Calculated properties

germanium-I, substitutional Si dopant complexed with a substitutional N dopant, at the measured lattice, charge 0, spin 1/2, about Cs symmetry, nucleus: Ge with 4 Ge at 2.44 to 2.45 Å, 2.44 Å from the atom with the most spin / HSE06 (remark: the isotropic part lacks core polarization) / smallest-magnitude principal value of the ⁷³Ge hyperfine tensor: -1.42 MHz / ⁷³Ge principal hyperfine coupling constant of intermediate magnitude: -2.48 MHz / largest-magnitude principal value of the ⁷³Ge hyperfine tensor: -7.30 MHz